DFT-r2SCAN run on CaZnIn3 (I4mm) finished: single-crystal elastic constant C11 = 81.4 GPa, single-crystal elastic constant C12 = 35.2 GPa, single-crystal elastic constant C13 = 26.4 GPa, single-crystal elastic constant C33 = 116 GPa, single-crystal elastic constant C44 = 28.1 GPa, single-crystal elastic constant C66 = 23.2 GPa
DFT-r2SCAN run on HfRh5P (P4/mmm) finished: single-crystal elastic constant C11 = 360 GPa, single-crystal elastic constant C12 = 197 GPa, single-crystal elastic constant C13 = 168 GPa, single-crystal elastic constant C33 = 380 GPa, single-crystal elastic constant C44 = 100 GPa, single-crystal elastic constant C66 = 174 GPa